Simulation summary

With PBEsol, we obtain for In₂Ga₂Se₃S [Fmm2, no. 42] (remark: doubtful: the cell and its end members may not have kept one structure) a ΔH_mix relative to InGaSe₂ (I4/mcm) and InGaS₂ (I4/mcm) of 2.649 meV per atom.
With SCAN, we obtain for InGaSeS [Ima2, no. 46] (remark: doubtful: it includes the strain energy of another functional's geometry) a ΔH_mix relative to InGaSe₂ (I4/mcm) and InGaS₂ (I4/mcm) of 3.743 meV per atom.